According to r2SCAN molecular dynamics, one impact of a neutral 25 eV Ne atom on bare Si(100), with buckled dimers (p(2×2)) (incident along the normal, aimed at a point 0.1 Å from the highest Si atom, on a line that passes 0.10 Å from Si at the top and 1.82 Å from Si 1.4 Å below the top, slab at 0 K, depths below the host's highest atom, negative above it) (remark: the slab is thin for this impact; one trajectory, not a mean) has an instantaneous penetration depth of the projectile at 52.3 fs of -1.50 angstrom.
At the r2SCAN molecular dynamics level, one impact of a neutral 25 eV Cl atom on bare Mo(110) (incident along the normal, aimed at a point 0.1 Å from the highest Mo atom, on a line that passes 0.10 Å from Mo at the top and 1.47 Å from Mo 2.1 Å below the top, slab at 0 K, depths below the host's highest atom, negative above it) (remark: one trajectory, not a mean) shows an instantaneous penetration depth of the projectile at 0.7 fs of -3.51 angstrom, an instantaneous penetration depth of the projectile at 5.9 fs of -2.88 angstrom, an instantaneous penetration depth of the projectile at 11 fs of -2.25 angstrom, an instantaneous penetration depth of the projectile at 16.2 fs of -1.63 angstrom, an instantaneous penetration depth of the projectile at 20.4 fs of -1.34 angstrom and an instantaneous penetration depth of the projectile at 28.6 fs of -1.67 angstrom.
According to r2SCAN molecular dynamics, one impact of a neutral 15 eV Ar atom on Si0.5Ge0.5(100)-(2×1), with one Cl on each dimer atom (incident along the normal, aimed at a point 0.1 Å from the middle of the widest gap between the top atoms, on a line that passes 1.85 Å from Ge 1.2 Å below the top and 0.23 Å from Ge 2.5 Å below the top, slab at 0 K, depths below the host's highest atom, negative above it) (remark: one trajectory, not a mean) has an instantaneous penetration depth of the projectile at 1.3 fs of -4.58 angstrom, an instantaneous penetration depth of the projectile at 8.9 fs of -3.93 angstrom, an instantaneous penetration depth of the projectile at 16.6 fs of -3.28 angstrom, an instantaneous penetration depth of the projectile at 24.3 fs of -2.63 angstrom, an instantaneous penetration depth of the projectile at 32.2 fs of -1.98 angstrom and an instantaneous penetration depth of the projectile at 40.2 fs of -1.33 angstrom.
According to r2SCAN molecular dynamics, one impact of a neutral 25 eV Ar atom on free-standing SLG (θ = 0° from the surface normal, impact parameters b_1 = 0.76 Å and b_2 = 0.86 Å (both top-layer C), T_slab = 0 K, depth = 0 at the topmost host atom, negative above) (remark: one trajectory, not a mean) has an instantaneous penetration depth of the projectile at 74.2 fs of -1.50 angstrom and an instantaneous penetration depth of the projectile at 99.3 fs of -2.11 angstrom.
According to r2SCAN molecular dynamics, one impact of a neutral 25 eV Ar atom on fluorinated monoclinic HfO2 (-111) with 18.3 fluorine atoms per square nanometre, after 4.6 replacements per square nanometre of an O atom by 2 fluorine atoms (incidence along the surface normal, impact parameter 0.85 Å with respect to F at 2.1 Å depth and 1.61 Å with respect to Hf at 2.9 Å depth, surface temperature 0 K, depth counted downward from the top host atom) (remark: one trajectory, not a mean) has an instantaneous penetration depth of the projectile at 1.2 fs of -2.51 angstrom, an instantaneous penetration depth of the projectile at 7.1 fs of -1.86 angstrom, an instantaneous penetration depth of the projectile at 13 fs of -1.21 angstrom, an instantaneous penetration depth of the projectile at 18.9 fs of -0.56 angstrom, an instantaneous penetration depth of the projectile at 24.8 fs of 0.08 angstrom and an instantaneous penetration depth of the projectile at 30.9 fs of 0.70 angstrom.
According to r2SCAN molecular dynamics, one impact of a neutral 50 eV Ar atom on bare TiN(100) slab (incident at 55° from the normal, on a line that passes 1.89 Å from N at the top and 1.72 Å from Ti 0.2 Å below the top, slab at 0 K, depths below the host's highest atom, negative above it) (remark: one trajectory, not a mean) has an instantaneous penetration depth of the projectile at 0.8 fs of -3.98 angstrom, an instantaneous penetration depth of the projectile at 5 fs of -3.60 angstrom, an instantaneous penetration depth of the projectile at 9.2 fs of -3.23 angstrom, an instantaneous penetration depth of the projectile at 13.4 fs of -2.86 angstrom, an instantaneous penetration depth of the projectile at 17.6 fs of -2.48 angstrom and an instantaneous penetration depth of the projectile at 21.8 fs of -2.12 angstrom.
At the r2SCAN molecular dynamics level, one impact of a neutral 5 eV F atom on adsorbate-free amorphous InGaZnO4 (normal incidence, aimed 0.1 Å from the highest In atom, on a line passing 1.69 Å from O at the top and 0.10 Å from In 1.2 Å below the top, slab at 0 K, depth measured below the host's highest atom, negative above it) (remark: one trajectory, not a mean; a learned potential made the glass) shows an instantaneous penetration depth of the projectile at 1.2 fs of -2.46 angstrom, an instantaneous penetration depth of the projectile at 9.8 fs of -1.83 angstrom, an instantaneous penetration depth of the projectile at 18.1 fs of -1.20 angstrom, an instantaneous penetration depth of the projectile at 26.3 fs of -0.59 angstrom, an instantaneous penetration depth of the projectile at 31.4 fs of -0.36 angstrom and an instantaneous penetration depth of the projectile at 42.1 fs of -0.70 angstrom.